| Compound | Symmetry | System | experiment | Method | Remark | Valence band maximum below the vacuum level [eV] |
|---|---|---|---|---|---|---|
| monoclinic MoSSe | Cm | isolated sheet, layer count 2 | - | DFT (LDA) | doubtful | 5.51 |
| (0001)-oriented lonsdaleite silicon surface | - | 12.7 Å layer with hydrogen surface passivation | - | DFT-PBE | - | 4.57 |
| cubic diamond (carbon) | - | (111) slab, 18.5 Å layer with hydrogen surface passivation | - | DFT-PBEsol | - | 3.43 |
| tetragonal GaAl<sub>4</sub>P<sub>5</sub> (gallium aluminum phosphide) | I-4 | (100) slab, 4.4 Å thick film | - | HSE06@PBE | - | 6.18 |
| monoclinic chromium thiophosphate (CrPS<sub>4</sub>) | C2/m | isolated sheet, 1 monolayer | - | DFT (LDA) | - | 5.63 |
| orthorhombic W<sub>2</sub>S<sub>3</sub>Te | Pmn2<sub>1</sub> | isolated sheet, layer count 2 | - | HSE06@PBE | doubtful | 4.14 |
| orthorhombic AlCr<sub>3</sub>O<sub>4</sub>Cl<sub>4</sub> | Amm2 | isolated sheet, layer count 2 | - | DFT (r2SCAN) | doubtful | 6.38 |
| InGaAs<sub>2</sub> (indium gallium arsenide) | - | thin film exposing the (100) face, thickness ≈ 12 Å, indexed as {11-20} in the underlying hexagonal cell, Sb substituted for the outermost As | - | DFT-PBEsol | - | 4.88 |
| monoclinic Sc<sub>3</sub>Al<sub>2</sub>N<sub>5</sub> (scandium aluminum nitride) | C2/m | (100) slab, 8.8 Å thick film | - | DFT-PBE | - | 4.78 |
| Bi2Sb2SeSTe4 | Cm, monoclinic | two-dimensional (2D) nanosheet, 3 ML | - | DFT (LDA) | doubtful | 5.86 |
| rhombohedral cesium oxide (Cs<sub>2</sub>O) | R-3m | (11-20) slab, 6.4 Å thick film | - | DFT-PBE | - | 2.26 |
| (101)-oriented cristobalite silica surface | P4<sub>1</sub>2<sub>1</sub>2 | 8.0 Å thick film | SiO2 (amorphous): ionisation energy 9.4 eV | DFT (LDA) | - | 8.91 |